First-principles data

1. bare monoclinic HfO2(001) substrate, ordered monolayer of the thiol C4H10S (R-SH → RS* + H*, R = butyl, H* on a surface anion): r2SCAN+rVV10 on rev-vdW-DF2 geometries (remark: this kind of calculation missed its lab check) packing density with the lowest energy per molecule (out of 2.53 and 3.79) 2.53 molecules/nm²
2. gas-phase reaction NH3 + Si(OCH3)(OSiH3)3 → Si(OH)(OSiH3)3 + CH3NH2, second reactant: a molecular model of a methoxy group; surface modeled: silica: ωB97M-V//ωB97X-D3(BJ) (remark: not checked against measurements) activation enthalpy at 298 K (from separated reactants, singlet path) 285.7 kJ/mol
3. rutile tin dioxide, Sn vacancy (VSn), charge -2, spin 1, about Ci symmetry, nucleus: Sn with 6 O at 1.96 to 2.10 Å, 3.83 Å from the atom with the most spin, mean of 2 alike: r2SCAN on HSE06 geometries (remark: this charge is never the stable one) net spin on the atom (in its Voronoi cell) -0.001 electrons
4. Zr(NEtMe)4 adsorbed on α-cristobalite SiO2(101) with 2.4 OSiMe3 and 2.4 OH per nm², molecularly adsorbed at 0.61 per nm²: RPBE-D3//r2SCAN+rVV10 (remark: not checked against measurements; one of several forms of this termination) adsorption energy (negative if bound) -0.86 eV
5. H2S on a Si(100)-(2×1) slab whose dimer atoms each carry one F, molecularly adsorbed at 0.85 per nm²: r2SCAN+rVV10 deformation energy of the surface 0.06 eV, deformation energy of the adsorbate 0.00 eV, interaction energy of the deformed adsorbate and surface -0.39 eV, nonlocal dispersion term of the adsorption energy -0.14 eV, zero-point energy change on adsorption 0.06 eV, highest harmonic wavenumber of the adsorbate 2715 cm-1
6. gas-phase reaction PdMe2(cod) → PdMe2 + cod, cod: 1,5-cyclooctadiene: a collision-limit estimate on r2SCAN-D4//PBE0-D3(BJ) (remark: not checked against measurements) log10 of an upper bound on the high-pressure rate constant in s⁻¹ (200 °C) 0.4, log10 of an upper bound on the high-pressure rate constant in s⁻¹ (300 °C) 3.8, log10 of an upper bound on the high-pressure rate constant in s⁻¹ (400 °C) 6.1
7. perovskite (SrTiO3)_4 containing 3 substitutional Ba at Sr positions, lowest arrangement found, (001) film at -1% biaxial strain, space group Pm, pseudocubic axes a ≤ b: r2SCAN+rVV10 (remark: this method missed its lab check; functionals give different space groups; for one orientation of the dopants; the cell is polar, so this may be a frozen ferroelectric's response; r2SCAN+rVV10 missed a lab check of how strain shifts anatase's soft mode; omits the quantum motion that keeps real SrTiO3 non-polar) soft-mode frequency along a 79 cm-1, soft-mode frequency along b 79 cm-1, soft-mode frequency along c 93 cm-1, soft-mode share of the ionic permittivity along a 0.55, soft-mode share of the ionic permittivity along b 0.55, soft-mode share of the ionic permittivity along c 0.10
8. a 3-atom In cluster on Ru(0001), with a full layer of H in fcc hollows, lowest flat-lying form: r2SCAN+rVV10 shortest In-In distance within the cluster 3.34 Å, shortest distance to a surface H atom 2.27 Å, net Bader charge on the cluster 1.28 e, net Hirshfeld spin moment on the cluster 0.0 μB, adhesion energy against the free cluster frozen in this shape (positive if bound) 5.03 eV
9. the 180° domain wall on (21-30) in wurtzite BeO, an IDB* with a kink every 2½ cells, whose step moves those kinks, at +2% biaxial strain across the polar axis: r2SCAN+rVV10 (remark: this method missed its lab check) expansion across the wall 3 pm
10. BH adsorbed on Cu(111), slab area 0.9 × 10⁻¹⁴ cm² per cell: rev-vdW-DF2 (remark: lies above a mixture of thinner and denser layers in rev-vdW-DF2) work function (4.4 per nm²) 5.38 eV, mean Bader charge per adsorbate (4.4 per nm²) -0.13 e, work function (8.9 per nm²) 5.52 eV, mean Bader charge per adsorbate (8.9 per nm²) -0.12 e, work function (13.3 per nm²) 5.23 eV, mean Bader charge per adsorbate (13.3 per nm²) -0.10 e
11. low-density non-crystalline InGaZnO4 (mass density 4.75 g/cm³), In atom (bonded to 5 O; 3.44 Å from the defect) at interstitial H (charge +1; as a hydroxyl; nearest metals Zn at 2.5 Å, In at 2.6 Å, Ga at 2.6 Å, Zn at 2.6 Å and Zn at 2.8 Å): HSE06 on r2SCAN geometries (remark: such values missed their lab check, which had only other elements; a learned potential made the glass; includes a lasting rearrangement of the glass) quadrupole coupling C_Q of ¹¹⁵In 390 MHz
12. an isolated pair of neutral C and F atoms, lowest electronic state found, relative to the separate atoms: scalar-relativistic MP2 (remark: not checked against measurements) interaction energy (0.6 Å apart) 72.90 eV, interaction energy (0.7 Å apart) 33.66 eV, interaction energy (0.8 Å apart) 13.53 eV, interaction energy (0.9 Å apart) 2.914 eV, interaction energy (1 Å apart) -2.380 eV, interaction energy (1.1 Å apart) -4.812 eV
13. reaction AlCpCl2* → AlCl2* + (Cp)* on Al/Ni-terminated NiAl(110): r2SCAN+rVV10//rev-vdW-DF2 (remark: this method puts whole depositions too far uphill) reaction energy (each species adsorbed separately) -0.24 eV
14. amorphous ternary oxide containing indium and zinc in a mole ratio of 5 to 1, O atom (bonded to 3 In and 1 Zn; 2.37 Å from the defect) at interstitial H (charge +1; as a hydroxyl; nearest metals In at 2.4 Å, In at 2.5 Å, In at 2.6 Å, In at 2.8 Å and In at 3.3 Å): r²SCAN (remark: not checked against measurements; a learned potential made the glass; without the cell's charged background, about 0.2 eV higher per unit of positive charge; with the core hole its sign may differ) initial-state O 1s binding-energy shift (relative to its element's mean in the defect-free film) 0.21 eV, initial-state O 1s binding-energy shift (relative to the same atom without the defect) 0.06 eV
15. 4H-silicon carbide, Zn at an interstitial site (Zn_i), 4H host, orientation-averaged, 1×10²⁰ defects per cm³ in charge state +2, scattering by free electrons and holes omitted: HSE06 (partly with r2SCAN force constants) + T-matrix and Boltzmann transport (remark: the same calculation in r2SCAN missed its lab check on dopants that give free carriers; the defect's scattering is probably a little low) lattice thermal conductivity at 300 K (free paths limited by boundaries to 20 nm) 23.5 W/(m K), lattice thermal conductivity at 300 K (free paths limited by boundaries to 100 nm) 47.3 W/(m K), lattice thermal conductivity at 300 K (free paths limited by boundaries to 1000 nm) 82.2 W/(m K)
16. freestanding (100)-oriented monoclinic ZrO2 (P21/c) thin film with a thickness of 6 cation layers, with 3 adsorbed H2O per face in a 28 Å² surface unit cell: one-shot HSE06 on r2SCAN+rVV10 orbitals and geometries (remark: not checked against measurements; some molecules are loosely bound and turn easily; sensitive to the arrangement of H) change in ionisation energy from the bare film (from the bulk band edge, mean of both faces) -1.23 eV
17. orthorhombic W3CoB3 [Cmcm], r²SCAN geometry, a < b < c setting: r²SCAN ballistic conductance per area (across the (111) plane) 0.433 ×10¹⁵ S/m²
18. α-aluminum oxide [R-3c], N–H complex (N_O–H_i), charge +1, spin 1/2, about C1 symmetry, nucleus: N with 1 H at 1.03 Å and 4 Al at 1.93 to 2.22 Å, part of the defect and with the most spin: r2SCAN on HSE06 geometries (remark: in a test radical the isotropic part was over 25% off the all-electron value) isotropic ¹⁴N hyperfine coupling a 36.8 MHz, axial ¹⁴N hyperfine coupling b (A∥ = a + 2b) 33.5 MHz
19. gas-phase reaction Ba(OiPr)2 → Ba(OH)(OiPr) + propene: ωB97M-V//PBE0-D3(BJ) (remark: not checked against measurements) reaction enthalpy at 298 K 61.1 kJ/mol, Gibbs energy of reaction at 298 K and 1 bar 8 kJ/mol, Gibbs energy of reaction at 500 K and 1 bar -31 kJ/mol, Gibbs energy of reaction at 700 K and 1 bar -70 kJ/mol
20. one Ag atom on suspended single-layer 1H-MoS2 with one O substituting for S on the upper side: rev-vdW-DF2 on r2SCAN+rVV10 geometries (remark: the same calculation in r2SCAN+rVV10 missed its lab check) binding energy (at its deepest site, against the free atom, positive if bound) 0.73 eV, energy relative to the free atom (at the transition state for passing through) 5.44 eV, energy relative to an adatom on the pristine sheet (at its deepest site) -0.02 eV, energy relative to an adatom on the pristine sheet (at the transition state for passing through) 6.15 eV
21. adsorbed HI + adsorbed Cl → adsorbed HCl + adsorbed I over Mo(110): r2SCAN+rVV10//rev-vdW-DF2 (remark: not checked against measurements) reaction energy (each species adsorbed separately) 0.02 eV
22. cubic germanium [Fd-3m], (100) biaxial tension, equal in-plane strains, zero out-of-plane normal stress: r²SCAN strain energy (at 12% biaxial strain) 206.6 meV/atom, strain energy (at 14% biaxial strain) 264.1 meV/atom, strain energy (at 16% biaxial strain) 323.0 meV/atom, strain energy (at 17.3% biaxial strain) 362.7 meV/atom, strain energy (at 18% biaxial strain) 381.8 meV/atom, strain energy (at 19% biaxial strain) 410.1 meV/atom
23. neutral H atom interacting with a neutral C atom in vacuum, lowest-lying state found, classical elastic scattering, repulsive part of the interaction, vs. relative kinetic energy: scalar-relativistic ωB97M-V (remark: not checked against measurements) momentum-transfer cross section (at 100 eV) 0.373 Å², momentum-transfer cross section (at 300 eV) 0.128 Å², momentum-transfer cross section (at 1000 eV) 0.0279 Å²
24. gas-phase reaction Fe(CO)4(NMe3) → Fe(CO)4 + NMe3: ωB97M-V//PBE0-D3(BJ) (remark: this method missed its lab check; unsure, as CCSD(T) disagrees; a ground state's spin is unsure) bond dissociation enthalpy at 298 K 102.9 kJ/mol, Gibbs energy of reaction at 298 K and 1 bar 40 kJ/mol, Gibbs energy of reaction at 500 K and 1 bar -3 kJ/mol, Gibbs energy of reaction at 700 K and 1 bar -46 kJ/mol
25. a shorted capacitor of polar (Pca21) Hf0.5Zr0.5O2 (001) between Hf(0001) electrodes, 8 cation planes thick, ordered alloy, hcp Hf strained to fit the film, abrupt single-domain model, polarization counted from cubic fluorite: r2SCAN+rVV10 (remark: the same calculation in HSE06 missed its lab check; the electrode is strained by up to 5.1%) electron barrier (interface that the polarization points away from) 0.98 eV, electron barrier (interface that the polarization points toward) 1.36 eV, hole barrier (interface that the polarization points away from) 3.64 eV, hole barrier (interface that the polarization points toward) 3.26 eV
26. reaction Rh(EtCp)(cod)(g) + 15 (CH3)2NNH2(g) → Rh(s) + 15 CH3NCH2(g) + 15 HCN(g) + 51/2 H2(g), cod: 1,5-cyclooctadiene: ωB97M(2) with measured sublimation enthalpies (remark: the same calculation in ωB97M-V missed its lab check) reaction enthalpy at 298 K 20.56 eV
27. unsupported (100) nanosheet of 8 cation layers taken from cubic rock-salt MgO (Fm-3m), 2×2 cell, with 1 × (3 O replaced by 2 N) on each face per 35 Å² cell: r2SCAN+rVV10 (remark: not checked against measurements) spacing between cation layers 1 and 2 (counted from the surface, mean of both faces) 2.175 Å, spacing between cation layers 2 and 3 (counted from the surface, mean of both faces) 2.104 Å, spacing between cation layers 3 and 4 (counted from the surface, mean of both faces) 2.097 Å, spacing between cation layers 4 and 5 (counted from the surface, mean of both faces) 2.093 Å
28. antiparallel bilayer of WSi2N4 in AbBcBbA BaAcAaB stacking, registry given bottom first, anions in caps: r2SCAN+rVV10 (remark: not checked against measurements) valence band maximum relative to the vacuum above (at Γ) -5.170 eV, share of the valence band maximum on layer 1 from the bottom 50 %, share of the valence band maximum on layer 2 from the bottom 50 %, conduction band minimum relative to the vacuum above (at K) -2.960 eV, share of the conduction band minimum on layer 1 from the bottom 50 %, share of the conduction band minimum on layer 2 from the bottom 50 %
29. solid In(acac)3, molecular crystal, space group P21/c, 4 formula units per primitive cell, hypothetical packing copied from the Cr analogue: r2SCAN+rVV10//rev-vdW-DF2 (remark: the same calculation in rev-vdW-DF2 missed its lab check on differences between like compounds; melting and decomposition are ignored; a very soft mode may overstate the entropy and pressure) log10 of the vapor pressure in Pa (25 °C) -4.2, log10 of the vapor pressure in Pa (50 °C) -2.3, log10 of the vapor pressure in Pa (100 °C) 0.8, log10 of the vapor pressure in Pa (150 °C) 3.1, sublimation temperature at a vapor pressure of 1 Torr 400 K
30. gaseous TaF4(AsH3), name: (arsine)tetrafluorotantalum: ωB97M-V//ωB97X-D3(BJ) (remark: not checked against measurements) adiabatic ionization energy 6.70 eV
31. gaseous MoHCl3: PBE0-D3(BJ) dipole moment 0.40 D, HOMO energy -7.33 eV, computed HOMO-LUMO gap 3.93 eV, zero-point energy 26.8 kJ/mol, standard entropy at 298 K 354 J/(mol K), harmonic wavenumber of the strongest infrared band 467 cm-1
32. gas-phase dissociative ionization e⁻ + Si(CH2SiMe3)Cl3 → SiCl3⁺ + CH2SiMe3 + 2 e⁻: B2GP-PLYP-D3(BJ)//ωB97X-D3(BJ) (remark: not checked against measurements) thermochemical threshold energy at 0 K 11.87 eV